Calculated properties

Sm2(SeO3)3 (P-1); r2SCAN meta-GGA; hole mass (at 15° from [011]): 4.4 m_e; hole mass (at 21° from [1−11]): 7.6 m_e; hole mass (at 7° from [11−1]): 21 m_e
CsAsH2 (Pmmn, no. 59); r2SCAN+rVV10; hole mass (along b): 0.36 m_e; hole mass (along a): 1.1 m_e; hole mass (along c): 2.2 m_e
FeW3(PO4)6 (P1, no. 1); r2SCAN+U; hole mass (at 20° from the normal to the ac plane): 9.2 m_e; hole mass (at 19° from a): 20 m_e; hole mass (at 22° from the normal to the ab plane): 24 m_e
MgCrO(PO4) (C2/c, no. 15); r2SCAN+U; hole mass (at 2° from c): 1.8 m_e
SrCaAs2O7 (P-1, no. 2); r2SCAN meta-GGA; hole mass (at 25° from [011]): 7.8 m_e; hole mass (at 10° from [11−1]): 28 m_e; hole mass (at 19° from [101]): 38 m_e
C14H26Cl8Cu2N4O2 (P-1, no. 2); r2SCAN+rVV10; hole mass (at 2° from [1−10]): 20 m_e
K3Ce2PrS6 (C2/m, no. 12); r2SCAN+rVV10; hole mass (along b): 37 m_e; hole mass (along a): 37 m_e
AsPO5 (C2/c, no. 15); r2SCAN meta-GGA; hole mass (at 9° from [101]): 2.2 m_e; hole mass (at 8° from [10−1]): 5.0 m_e; hole mass (along b): 7.2 m_e